Computed values

ZnAl2Se4 [P-42m]; evGW0@PBEsol; computed smallest valence-to-conduction band gap at the same k-point: 3.471 eV; vs expt.: ZnAl2Se4 (I-4): band gap = 3.68 eV (single crystal, 10 K, direct, from A exciton series limit, E||c, excitonic reflection spectra)
TaZrWMo [P4mm, No. 99]; DFT-LDA; cell volume per atom: 17 Å3/atom
ordered Cd0.25Mg0.75Se0.5S0.25Te0.25 [Cm, No. 8]; vdW-DF3-opt1; computed energy gap: 1.5 eV
V3Mo2 [I4/mmm]; HSE06 hybrid DFT; electronic DOS in a window of about ±0.2 eV centered on the Fermi energy: 0.803 states/eV per atom
half-Heusler NbIrGe [F-43m]; optB88-vdW (remark: without LO-TO splitting); top zone-centre optical mode: 214 1/cm
ordered Ba0.5Sr0.5CdZn [P-3m1, No. 164], at the lattice parameters of BaSrAg2Zn2; DFT (PBEsol); direction-averaged Drude plasma frequency: 4.732 eV; intraband plasma energy for polarisation parallel to the basal plane: 5.229 eV; ħω_p,c: 3.534 eV; direction-averaged ρλ: 12.86 10⁻¹⁶ Ω m²; resistivity–mean free path product in the basal plane: 10.88 10⁻¹⁶ Ω m²; ρ × λ parallel to the c axis: 20.27 10⁻¹⁶ Ω m²
ScInCO [P63mc, No. 186]; MS0; cell volume per atom: 14 Å3/atom
Na2TlPS4 [I-42m, No. 121]; r2SCAN meta-GGA; cell volume per atom: 25 Å3/atom
K4NiP2S8 [P-1, No. 2]; r2SCAN meta-GGA; lowest ω_opt(Γ) (< 0 if imaginary): 29.50 1/cm
MgY2Ag [Fm-3m, No. 225]; AM05; cell volume per atom: 25 Å3/atom
Ag2LiInBr2Cl4 [P1, No. 1]; DFT (PBEsol); Voigt–Reuss–Hill shear modulus: 6.73 GPa; polycrystalline Young's modulus (Hill): 18.50 GPa; VRH Poisson's ratio: 0.373; longitudinal wave speed cL in a polycrystal: 2.771 km s⁻¹; aggregate shear-wave velocity VS: 1.245 km s⁻¹
Ca2HfTaSb4 [P2/m, No. 10]; HSEsol; bulk modulus K: 68 GPa